DFT results

- interstitial H near the interface of SiO2 on 4H-SiC(1-100), 5.6 Å into the amorphous SiO2 from interface 2, bonded to 1 O at charge +1, bonded to 1 Si at charge -1, Fermi level at the VBM of 4H-SiC, against H2 molecules: DFT-r2SCAN (remark: one site in one model; the H stays a proton, with its electrons on the stack's own atoms; not checked against measurements) formation energy (q = 0) 2.09 eV
- WGe2 (tungsten digermanide) in Pnma, r2SCAN cell and atomic positions, with c > a > b: LAK ⟨v_F⟩ 4.21 ×10⁵ m/s
- P42/nmc tetragonal HfO2, Gd on 12.5% of cation sites, compensating O vacancies on 3.12% of O sites, coherent with the (111) plane of the polar phase at +2% biaxial strain, in its own most stable orientation, one SQS supercell (Hf28Gd4O62): r2SCAN+rVV10 (remark: the tetragonal cell is distorted, and is tetragonal only on average) average AIM (Bader) charge of Gd 2.23 e, average AIM (Bader) charge of Hf 2.73 e, average AIM (Bader) charge of O -1.38 e
- subsurface interstitial O under the stepped Ir(211) surface, the most weakly bound atom of an adsorbed layer of 9.6 O atoms/nm² (7 per cell), with the others left on the surface, most stable site 2.15 to 4.3 Å deep: rev-vdW-DF2 largest atomic displacement in the host lattice caused by all the cell's oxygen atoms together 0.34 Å, E_strain of the host lattice (whole cell, due to all O atoms) 3.19 eV
- Mo(110) with one threefold-site O atom per two top-layer Mo atoms (2×1 periodicity), N atom (bonded to 2 C and Hf, and to Mo of the surface) of intact adsorbed Hf(NMe2)4, adsorbate coverage of 0.89 per nm²: PBEsol ΔSCF on r2SCAN+rVV10 geometries (remark: not checked against measurements; partly dissociated, with a bond stretched by over 18%; at best metastable, as a reacted form is lower) N 1s XPS chemical shift vs. N bonded to 2 C and Hf in tetrakis(dimethylamido)hafnium vapor with the work function of the adsorbate-free surface added 0.40 eV
- wurtzite AlN in P63mc, Ca on Al's site, in its lowest form at each charge: DFT-r2SCAN (remark: not checked against measurements) minimum principal component of the elastic dipole tensor for q = 0 (positive = expansive) 13.1 eV, intermediate eigenvalue of the elastic dipole tensor in charge state 0 (positive for lattice expansion) 17.2 eV, maximum eigenvalue of the elastic dipole tensor P_ij for q = 0 (positive = expansive) 17.6 eV
- gas-phase dissociation V(NEtMe)2⁺ → V(NEtMe)⁺ (rearranged) + NEtMe: ωB97M-V//ωB97X-D3(BJ) (remark: not checked against measurements) dissociation energy D_0 3.28 eV
- a-In-Zn-O (cation ratio In:Zn = 5:1), O atom (bonded to 3 In and 1 Zn; 3.64 Å from the defect) at an O vacancy (charge 0; the missing O was bonded to 4 In; nearest metals In at 2.0 Å, In at 2.1 Å, In at 2.3 Å, In at 2.4 Å and In at 3.5 Å): LAK on r2SCAN geometries (remark: such values missed their lab check; a learned potential made the glass; it may ionize in a larger cell) ¹⁷O quadrupole coupling constant (C_Q) -2.25 MHz
- 4-cation-layer free-standing (111) slab of cubic P-43m ZrO2, uncovered surfaces, symmetry kept fixed: r2SCAN+rVV10 (remark: not checked against measurements; keeps its phase only while its symmetry is held) average bond length of 3-fold coordinated O at the surface with the lower vacuum level 2.23 Å, average Bader charge Q_B of oxygen with 3 neighbouring cations at the face where the vacuum level is lower -1.34 e, average bond length of 4-fold coordinated O at the surface with the lower vacuum level 2.20 Å, average Bader charge Q_B of oxygen with 4 neighbouring cations at the face where the vacuum level is lower -1.34 e
- rutile tin dioxide, N–vacancy defect pair (N_{O}–V_{O}), charge +2, spin 1/2, about C2v symmetry, nucleus: O with 3 Sn at 2.06 to 2.08 Å, 2.99 Å from the atom with the most spin, mean of 4 alike: DD-PBE0 on HSE06 geometries isotropic part of the ¹⁷O hyperfine tensor -0.09 MHz, anisotropic part b of the ¹⁷O hyperfine interaction (A∥ = a_iso + 2b) -1.34 MHz, ¹⁷O C_Q 6.32 MHz, local spin population from Voronoi analysis 0.005 electrons
- gas-phase dissociative electron attachment e⁻ + InMe(OMe) → InMe + OCH3⁻: B2GP-PLYP-D3(BJ)//ωB97X-D3(BJ) (remark: not checked against measurements) thermodynamic threshold (T = 0 K) 0.35 eV
- diamond cubic silicon in Fd-3m, Au–C defect pair (Au_{Si}–C_{i}), charge -2, spin 1/2, about Cs symmetry, nucleus: Si with 4 Si at 2.34 to 2.36 Å, 3.23 Å from the atom with the most spin, mean of 2 alike: DD-PBE0 on HSE06 geometries (remark: another electronic state than HSE06's) local spin population from Voronoi analysis 0.007 electrons
- MnCp2 adsorbed on hydroxylated α-Al2O3(0001), with 15.3 bridging OH per nm², 0.73 intact molecules per nm²: r2SCAN+rVV10 Q_Bader(adsorbate), net 0.00 e, change in vacuum level on adsorption 0.12 eV, unsigned net spin moment of the adsorbate by Hirshfeld population analysis 5.00 μB
- a-In-Zn-O (cation ratio In:Zn = 1:1), O atom (bonded to 2 In and 1 Zn at 1.98 to 2.09 Å), quenched, defect-free, sample ID 2: DFT-r2SCAN (remark: such values missed their lab check; a learned potential made the glass) ¹⁷O quadrupole coupling constant (C_Q) 5.28 MHz, quadrupolar asymmetry parameter η_Q 0.51
- diffusion of Ag atoms along a Σ9 (221)/[1-10] symmetric tilt grain boundary in FCC Ag: RPBE (remark: the same calculation in r2SCAN missed its lab check) diffusion barrier of the Ag vacancy along [1-10] 0.17 eV, diffusion barrier of the Ag vacancy along [11-4] 0.17 eV, self-interstitial migration barrier along [1-10] (Ag) 0.29 eV
- dried amorphous SiO2, with strained, exposed Si and 1.4 free OH per nm², reaction O-H* + SnCl4 → O-SnCl3* + HCl, 1.45 nm² cell: rev-vdW-DF2//r2SCAN+rVV10 (remark: r2SCAN+rVV10 missed its lab check on barriers; one patch of a glass that a learned potential made; the slab has a lower form) activation energy from the adsorbed state 0.93 eV, apparent barrier (transition state vs. separated reactants) 0.24 eV
- elementary step Mo(HCl)(NH)Cl2* → Mo(NH)Cl2* + HCl* on the Mo/N termination of β-Mo2N(001): harmonic transition-state theory on r2SCAN+rVV10//rev-vdW-DF2 (remark: the same calculation in rev-vdW-DF2 missed its lab check on barriers) log₁₀ of the forward rate constant k_f (s⁻¹) at 200 °C 9.6, log₁₀ of the forward rate constant k_f (s⁻¹) at 300 °C 10.3, log₁₀ of the forward rate constant k_f (s⁻¹) at 400 °C 10.8, log10 of the reverse rate constant in s⁻¹ at 300 °C, per site at unit coverages 8.4
- HCHO adsorbed on the Al/Co-terminated CoAl(110) surface: optB88-vdW//rev-vdW-DF2 (remark: the same calculation in rev-vdW-DF2 missed its lab check) adsorption energy (negative values indicate binding) -1.63 eV, formation energy w.r.t. CH4(g) + H2O(g) + H2(g) 0.63 eV
- zinc- and tungsten-codoped wurtzite GaN, with 12.5% and 4.17% of cation sites occupied, respectively, 0 GPa, Ga40Zn6W2N48 quasirandom supercell, single configuration: DFT (LDA) (remark: not checked against measurements) ε_⊥^S (static, E ⊥ c) 11.11, κ_33 (static, fixed strain) 13.00
- an isolated pair of neutral S and Ir atoms, lowest electronic state found, classical scattering by the repulsive part of the potential, by centre-of-mass energy: scalar-relativistic CCSD(T) (remark: not checked against measurements) momentum-transport cross section for collisions at 100 eV 3.95 Å², momentum-transport cross section for collisions at 300 eV 2.55 Å², momentum-transport cross section for collisions at 1000 eV 1.38 Å²
- N-doped 3C-SiC (F-43m) with 3.12% of the Si sites substituted (1.5×10²¹ cm⁻³), neutral impurities periodically arranged on sites of 3m symmetry, undoped crystal's r2SCAN cell dimensions, no spin-orbit interaction: LAK on r2SCAN geometries (remark: not checked against measurements; the valence band edge is ill-defined) calculated minority-spin in-gap impurity band centroid above the valence band edge 0.41 eV, calculated offset from the valence band maximum to the lower edge of the minority-spin in-gap dopant band 0.12 eV, calculated highest energy of the dopant-induced gap band in the minority spin channel with respect to the VBM 0.62 eV, band filling of the minority-spin impurity states in the gap 100 %, projection of the spin-down (minority) in-gap impurity band onto the N atom 23 %, percentage of the dopant-induced minority-spin band in the gap residing on the atoms next to nitrogen 25 %
- RuSi (ruthenium monosilicide) in Pm-3m, migration of the F interstitial, exposed to F2 at 1 bar, extrapolated from infinite dilution, ignoring compound formation: r2SCAN+rVV10 + harmonic transition-state theory on rescaled r2SCAN geometries and vibrations (remark: not checked against measurements) log₁₀[Φ/(atoms m⁻¹ s⁻¹)] at 100 °C -23.6, log₁₀[Φ/(atoms m⁻¹ s⁻¹)] at 400 °C -5.0, log₁₀[Φ/(atoms m⁻¹ s⁻¹)] at 800 °C 3.7
- organosilicate glass (SiCOH) with CH2 as a quarter of its bridges (modelled as Si32C16O48H32), reaction Si-O + H2 → Si-H + H-O of one molecule with one Si-O bond, at one 1.63 Å bond picked as typical, with the attacked Si bonded to 4 O, and the leaving O to 2 Si at an angle of 144° to the bond, with the molecule beside it, before it reacts: r2SCAN+rVV10 (remark: the glass is a bond-switching model) r(Si_attacked–O_leaving) 1.62 Å, internuclear distance r between the target silicon and the molecule's hydrogen atom that attacks it 3.99 Å, H···H distance (attacking atom of the molecule to transferred atom) 0.75 Å, O(leaving)–H(transferred) distance 2.97 Å
- gas-phase reaction SiMe3(NMe2) + H2O → SiMe2(NMe2)(OH) + CH4: transition-state theory on PBE0-D3(BJ) (remark: not checked against measurements; the barrier from the reactants' complex may be much higher) lg(k′/s⁻¹) at 200 °C and 100 Pa coreactant partial pressure, pseudo-first-order -18.1, lg(k′/s⁻¹) at 300 °C and 100 Pa coreactant partial pressure, pseudo-first-order -14.7, lg(k′/s⁻¹) at 400 °C and 100 Pa coreactant partial pressure, pseudo-first-order -12.2
- first transition state in the aqueous cleavage of the Si-C bond of Si(CH2SiH3)2(OH)-CH2SiH3 (a cluster model of SiC or SiCO) by HF2⁻, 3 further explicit waters, etchant at 1 mol/L, associative path; at this point: Si-F forms: ωB97M-V/SMD//B3LYP-D4 Si-C Wiberg bond order (bond to the leaving group) 0.81, central Si atomic charge (IAO) 1.55 e, IAO charge q(C) of the leaving atom -1.08 e, bond order (Wiberg) of the nascent Si–F bond 0.11
- a-InGaZnO (In:Ga:Zn = 1:1:4), O atom (bonded to 2 In and 2 Zn; 3.75 Å from the defect) at interstitial H (charge -1; as a hydroxyl; nearest metals Zn at 2.5 Å, In at 2.5 Å, Zn at 2.6 Å, Zn at 2.6 Å and In at 2.7 Å): LAK on r2SCAN geometries (remark: such values missed their lab check; a learned potential made the glass; it may ionize in a larger cell; metals trap two of the electrons, and in HSE06 such forms are almost never as stable as charge +1; includes a lasting rearrangement of the glass) ¹⁷O quadrupole coupling constant (C_Q) 2.81 MHz
- a shorted capacitor of wurtzite Al0.67Sc0.33N (0001) between Al-ended CoAl(001) electrodes, 8 cation planes thick, ordered alloy with zigzag chains of the rarer cation, CsCl-type CoAl strained to fit the film, abrupt single-domain model, planes counted from the interface that the polarization points away from: r2SCAN+rVV10 (remark: not checked against measurements) polar cation–anion off-centring along the film normal in cation layer 7 0.52 Å, polar cation–anion off-centring along the film normal in cation layer 8 0.57 Å
- WSi2 (tungsten disilicide) in I4/mmm, Al replacing Si: RPBE + defect scattering theory (remark: not checked against measurements; only the initial slope, as a whole at.% may add far less; may not be converged with the cell's size) Tr(Δρ_0)/(3c) (c → 0) 6.86 μΩ cm per at.%
- W(110) (clean surface), reaction SiH(NMe2)3 → Si(NMe2)3* + H* (SiH(NMe2)3 = tris(dimethylamino)silane) at a full inhibitor layer of butanethiol (bound by BuSH → C4H9* + S* + ½ H2; 2.7 per nm²), in-plane cell area 1.48 nm², pressure of the gas 10 Pa: transition-state theory on r2SCAN+rVV10 (remark: not checked against measurements; with estimated vibrations) log10 of the site-normalized net reaction rate in s⁻¹ at 150 °C, with competing channels neglected -15.1, log10 of the site-normalized net reaction rate in s⁻¹ at 250 °C, with competing channels neglected -13.0, log10 of the site-normalized net reaction rate in s⁻¹ at 350 °C, with competing channels neglected -11.5
- gaseous Ir(hfac)(CO)2, 10 Pa in 100 Pa of N2, hfac: hexafluoroacetylacetonate: unimolecular rate theory on ωB97M-V//PBE0-D3(BJ) (remark: this method missed its lab check on main-group rates) lg(k_upper / s⁻¹) at 100 °C, one-step unimolecular decomposition, sum over channels -20.0, lg(k_upper / s⁻¹) at 200 °C, one-step unimolecular decomposition, sum over channels -11.9, lg(k_upper / s⁻¹) at 300 °C, one-step unimolecular decomposition, sum over channels -6.6, lg(k_upper / s⁻¹) at 400 °C, one-step unimolecular decomposition, sum over channels -2.9, T at which k_uni,max = 0.01 s⁻¹ (upper bound, all one-step unimolecular decomposition channels) 430 °C
- unmodified HfO2(-111) in the monoclinic phase, ordered monolayer of the carboxylic acid C12H24O3 (R-COOH → RCOO* + H*, R = 11-hydroxyundecyl, H* on a surface anion), Γ = 2.29 molecules nm⁻², 1/cell: rev-vdW-DF2 (remark: this kind of calculation missed its lab check) molecular layer thickness, taken as the vertical distance from the uncoated surface's top atom to the layer's top atom, H not counted 7.5 Å
- HfSiO4 (hafnium silicate) in I41/amd, Si–H defect pair (Si_{Hf}–H_{i}), charge +1, C1 symmetry, local vibrational mode: the 3rd highest of 3, a bend or wag of H across its bond to O, in a phonon gap: PBEsol at r2SCAN's lattice (remark: its lab check passed, but had no case like this) harmonic frequency 797 cm⁻¹